Calculated properties

wurtzite AlN (P63mc), B on Al's site next to Si on Al's site, charge -1, C1 symmetry, local vibrational mode: the 3rd highest of 4, mostly of atoms other than the defect's Si and B, in a phonon gap by r²SCAN (remark: its lab check passed, but had no case like this) → harmonic vibrational frequency 599 cm^-1, harmonic vibrational frequency with the defect's ¹¹B replaced by ¹⁰B 600 cm^-1
α-cristobalite SiO2(101) with 4.9 single silanols per nm², band of the Si-O stretch of OH bonded to Si (mixed with the bend of OH bonded to Si; motion of the slab's own bonds; the higher in wavenumber of 2 such; 4 modes per cell), 1.6 nm² cell by HSE06-D3(BJ) (remark: such values missed their lab check in r2SCAN+rVV10) → harmonic vibrational frequency (intensity-weighted average) 961 cm^-1
amorphous Al2O3 with a surface OH density of 7.2 nm⁻², band of the bend of OH bonded to two Al (the highest in wavenumber of 3 such; 2 modes per cell) at the reacting site before the step O-H* + HfCl4 → O-HfCl3* + HCl, simulation cell of 1.1 nm² by GGA-PBEsol (remark: such values missed their lab check in r2SCAN+rVV10; one small patch, and a learned potential made the glass; other bonds also changed, which the equation doesn't show) → harmonic vibrational frequency (intensity-weighted average) 1060 cm^-1
Si3N4 (amorphous, surface NH2: 4.3 nm⁻², surface NH: 4.3 nm⁻²), band of the symmetric N-H stretch of NH2 bonded to Si (2 modes per cell) at the reacting site before the step N-H* + Hf(NMe2)4 → N-Hf(NMe2)3* + HNMe2, simulation cell of 1.2 nm² by rev-vdW-DF2 (remark: such values missed their lab check in r2SCAN+rVV10; one small patch, and a learned potential made the glass) → harmonic vibrational frequency (intensity-weighted average) 3383 cm^-1
pristine Cu(110) slab, band of the antisymmetric deformation of CH3 bonded to Si (mixed with the umbrella of CH3 bonded to N; 6 modes per cell) at the reacting site after the step SiMe3(NMe2) → SiMe3* + NMe2*, simulation cell of 1.1 nm² by GGA-PBEsol (remark: such values missed their lab check in r2SCAN+rVV10; the product may have lower forms) → harmonic vibrational frequency (intensity-weighted average) 1362 cm^-1
hydroxylated monoclinic HfO2(-111), with 2.3 terminal OH and 2.3 bridging OH per nm², band of the antisymmetric deformation of CH3 bonded to Al (2 modes per cell) at the reacting site after the step O-H* + AlMe3 → O-AlMe2* + CH4, 1.3 nm² cell by GGA-PBEsol (remark: such values missed their lab check in r2SCAN+rVV10; the product may have lower forms) → harmonic vibrational frequency (intensity-weighted average) 1378 cm^-1
rock-salt MgO, nearest-neighbor B_Mg–N_O pair, charge 0, Cs symmetry, local vibrational mode: the highest of 4, shared by the defect's B and N by HSE06 at r2SCAN's lattice (remark: its lab check passed, but had no case like this) → harmonic vibrational frequency 1241 cm^-1
bare Ru(0001), band of the symmetric Ru-O stretch of O bonded to three Ru (the lower in wavenumber of 2 such; one mode per cell) at the reacting site after the step RuO4 → RuO3* + O*, 1.0 nm² cell by rev-vdW-DF2 (remark: such values missed their lab check in r2SCAN+rVV10; the product may have lower forms) → harmonic frequency 514 cm^-1
3C-SiC (F-43m), B on Si's site next to C on Si's site, 3C polytype, charge 0, Cs symmetry, local vibrational mode: the 6th highest of 6, mostly of atoms other than the defect's C and B, in a phonon gap by r²SCAN (remark: its lab check passed, but had no case like this) → harmonic vibrational frequency 662 cm^-1, harmonic wavenumber ν̃ with the defect's carbon-12 atom replaced by carbon-13 661 cm^-1
wurtzite GaN, nearest-neighbor P_N–Ga_i pair, charge +1, C1 symmetry, local vibrational mode: the 4th highest of 4 found about its light atoms, mostly of atoms other than the defect's P, in a phonon gap by r²SCAN (remark: its lab check passed, but had no case like this) → harmonic vibrational frequency 362 cm^-1
diamond-cubic Ge, nearest-neighbor Al_Ge–F_i pair, at the measured lattice, charge -2, C3v symmetry, local vibrational mode: the 2nd highest of 2, 2-fold degenerate by GGA-PBEsol → harmonic vibrational frequency (64-site supercell, single k-point) 386 cm^-1
amorphous InGaZnO4 with a surface OH density of 6.9 nm⁻², band of the bend of OH bonded to Hf and In (the higher in wavenumber of 2 such; one mode per cell) at the reacting site before the step O-HfCl3* + H2O → O-HfCl2(OH)* + HCl (earlier: HfCl4 binds at O-H and loses Cl as HCl), simulation cell of 1.2 nm² by r2SCAN+rVV10 (remark: such values missed their lab check in r2SCAN+rVV10; one small patch, and a learned potential made the glass; other bonds also changed, which the equation doesn't show) → harmonic frequency 1218 cm^-1, harmonic vibrational frequency upon H-to-D isotopic substitution 881 cm^-1
pristine Mo(110) slab, band of the symmetric C-H stretch of CH3 bonded to O (one mode per cell) at the reacting site before the step OMe* + H* → MeOH (earlier: MeOH dissociates at a bond to H), simulation cell of 1.1 nm² by GGA-PBEsol (remark: such values missed their lab check in r2SCAN+rVV10) → harmonic frequency 2931 cm^-1
wurtzite ZnO (P63mc), S on O's site next to a vacancy of Zn, charge 0, Cs symmetry, local vibrational mode: the highest of 4 found about its light atoms, mainly a stretch of O-S by PBEsol at r2SCAN's lattice (remark: its lab check passed, but had no case like this; may lie within the host's longitudinal optical band) → harmonic vibrational frequency 581 cm^-1
bixbyite In2O3 (Ia-3, cubic), nearest-neighbor Mo_In–O_i pair, charge +1, C1 symmetry, local vibrational mode: the 6th highest of 6, mostly of atoms other than the defect's O, in a phonon gap by r²SCAN (remark: its lab check passed, but had no case like this) → harmonic vibrational frequency 278 cm^-1, harmonic LVM frequency with the defect's ¹⁶O replaced by ¹⁸O 276 cm^-1
zinc-blende Si0.5Ge0.5, nearest-neighbor Sn_Ge–F_i pair, an ordered alloy, charge +1, C1 but nearly Cs symmetry, local vibrational mode: the 3rd highest of 5 found about its light atoms, mostly of atoms other than the defect's F by HSE06 at r2SCAN's lattice (remark: the defect has a further local mode, which wasn't calculated) → harmonic vibrational frequency (64-site supercell, single k-point) 431 cm^-1
hydroxylated hexagonal La2O3(0001) with 10.0 × 10¹⁴ OH per cm², band of the bend of OH bonded to two La (the highest in wavenumber of 3 such; one mode per cell) at the reacting site before the step O-H* + MoO2Cl2 → O-MoO2Cl* + HCl, simulation cell of 1.2 nm² by rev-vdW-DF2 (remark: such values missed their lab check in r2SCAN+rVV10; one of several forms of this termination) → harmonic frequency 750 cm^-1
cubic ZnTe (F-43m, cubic), nearest-neighbor v_Zn–H_i pair, charge -1, C3v symmetry, local vibrational mode: the 2nd highest of 2, a bend or wag of H across its bond to Te, 2-fold degenerate by r²SCAN → harmonic vibrational frequency 386 cm^-1, harmonic vibrational frequency (64-site supercell, single k-point) 403 cm^-1, harmonic frequency with the defect's H replaced by D 280 cm^-1
ZnS(110) (B3 structure) with a partially dissociated H2S layer (1:1 with surface Zn, one-third present as SH + H), band of the S-H stretch of weakly hydrogen-bonded SH2 bonded to Zn (the higher in wavenumber of 2 such; one mode per cell) at the reacting site before the step S-H* + HfCl4 → S-HfCl3* + HCl, simulation cell of 1.2 nm² by rev-vdW-DF2 → harmonic frequency 2305 cm^-1
C-type Sc2O3, nearest-neighbor H_i–H_i pair, charge 0, C1 symmetry, local vibrational mode: the 2nd highest of 4, a rattling of H2 mixed with its rotation, which is far from harmonic by PBEsol at r2SCAN's lattice (remark: the structure may be metastable in r2SCAN) → harmonic vibrational frequency 1065 cm^-1
clean Si(001)-2×1, band of the bend of SiH bonded to C and two Si (mixed with the C-Si stretch of SiH bonded to C and two Cl; skeletal bend at C bonded to four Si; the higher in wavenumber of 2 such; one mode per cell) at the reacting site after the step SiH2Cl2(g) → SiHCl2* + H* (at the two atoms of one dimer (bare Si and bare C)), 2.4 nm² cell by GGA-PBEsol (remark: the product may have lower forms) → harmonic frequency 708 cm^-1
bromellite (BeO), nearest-neighbor v_O–H_i pair, charge -3, C1 symmetry, local vibrational mode: the 3rd highest of 3, a bend or wag of H across its bonds to Be and Be by r²SCAN → harmonic vibrational frequency 1201 cm^-1, harmonic vibrational frequency (104-site supercell, single k-point) 1156 cm^-1
cubic Y2O3 (Ia-3, cubic), nearest-neighbor Si_Y–Zr_Y pair, charge 0, C1 symmetry, local vibrational mode: the highest of 3 by PBEsol at r2SCAN's lattice (remark: its lab check passed, but had no case like this) → harmonic vibrational frequency 723 cm^-1
bare Ir(111), band of the skeletal bend at N bonded to two C and two Ir (mixed with the antisymmetric Ir-N stretch of N bonded to two C and two Ir; skeletal bend at Ir bonded to 9 Ir and N; the lower in wavenumber of 2 such; one mode per cell) at the reacting site after the step SiMe3* → SiMe2* + Me* (earlier: SiMe3(NMe2) dissociates at its bond to NMe2), 1.0 nm² cell by GGA-PBEsol (remark: such values missed their lab check in r2SCAN+rVV10; the product may have lower forms) → harmonic frequency 423 cm^-1
monoclinic ZrO2 (P21/c), Si on Zr's site next to Si on Zr's site, charge 0, C1 symmetry, local vibrational mode: the highest of 3 by HSE06 at r2SCAN's lattice (remark: its lab check passed, but had no case like this) → harmonic vibrational frequency (72-site supercell, single k-point) 945 cm^-1
bare TiN(100), band of the Ti-Cl stretch of Cl bonded to Ti (one mode per cell) at the reacting site after the step HfCl4 → HfCl3* + Cl*, 1.2 nm² cell by GGA-PBEsol (remark: such values missed their lab check in r2SCAN+rVV10; the product may have lower forms; less sure, as it couples to atoms that were held) → harmonic frequency 315 cm^-1
zinc-blende GaAs (F-43m, cubic), nearest-neighbor C_As–v_As pair, charge 0, C1 symmetry, local vibrational mode: the 2nd highest of 3 by RPBE at r2SCAN's lattice → harmonic vibrational frequency (64-site supercell, single k-point) 569 cm^-1
pristine W(110) slab, band of the skeletal bend at C bonded to three C and Ru (the 2nd highest in wavenumber of 3 such; 2 modes per cell) at the reacting site after the step Ru(dmbd)(CO)3 → Ru(dmbd)(CO)2* + CO* (dmbd = 2,3-dimethylbutadiene), simulation cell of 1.1 nm² by rev-vdW-DF2 (remark: such values missed their lab check in r2SCAN+rVV10; the product may have lower forms) → harmonic vibrational frequency (intensity-weighted average) 476 cm^-1
cubic C (Fd-3m, cubic), nearest-neighbor C_i–C_i pair, charge 0, C1 symmetry, further mode above the host's phonon bands: the 3rd highest of 8 calculated, largest on a C with 4 C as neighbours by r²SCAN (remark: the defect has a further local mode, which wasn't calculated) → harmonic vibrational frequency 1467 cm^-1
pristine Rh(111) slab, band of the skeletal bend at CH bonded to two C and Ru (mixed with the skeletal bend at Ru bonded to five C and three Rh; bend of CH bonded to two C and Ru; the higher in wavenumber of 2 such; 2 modes per cell) at the reacting site after the step RuCp2 → Ru(C5H5)* + C5H5*, simulation cell of 1.0 nm² by GGA-PBEsol (remark: such values missed their lab check in r2SCAN+rVV10; the product may have lower forms) → harmonic vibrational frequency (intensity-weighted average) 796 cm^-1
rutile GeO2 (P4_2/mnm, tetragonal), nearest-neighbor v_O–H_i pair, charge +1, C2v symmetry, local vibrational mode: the highest of 3 by r²SCAN (remark: the H fills the vacancy) → harmonic vibrational frequency 1302 cm^-1, harmonic frequency with the defect's H replaced by D 955 cm^-1